Calculated properties

Formula; System; Functional; Remark; Result
commensurately grown Si0.5Ge0.5 on the (001) surface of silicon; "Ge atom (bonded to 2 Ge at 2.46 Å and 1 Si at 2.46 Å; 2.1 Å from the defect's centre; 4.7 Å into the Si0.5Ge0.5 from the interface) at a Si vacancy (charge -2; 3.5 Å into the Si0.5Ge0.5 from the interface) in a stack"; PBEsol ΔSCF on HSE06 geometries; "atoms' shifts narrowly missed their lab check; one small model of the interface"; "ΔBE (Ge 2p, same atom, with defect minus without) -0.84 eV; contribution of initial-state effects to the germanium 2p XPS shift compared with the same atom without the defect -0.76 eV; core-hole screening contribution to the Ge 2p shift with respect to the same atom in the absence of the defect -0.08 eV"
Ge(001) with an overlayer of HfO2; "Ge atom (bonded to 1 F at 1.82 Å and 3 Ge at 2.42 to 2.58 Å; bonded to the added F; 0.8 Å into the Ge from the interface) at a Ge dangling bond (backed by three Ge) with added F (charge 0; at the interface) in a stack"; r2SCAN ΔSCF on HSE06 geometries; "atoms' shifts narrowly missed their lab check; one small model of the interface"; Ge 2p binding energy shift with respect to the average in the interior of defect-free germanium 0.75 eV